Computed values

C12H12F4O8Zn (space group P-1) by DFT (r2SCAN) => r2SCAN band gap without spin-orbit coupling 3.43 eV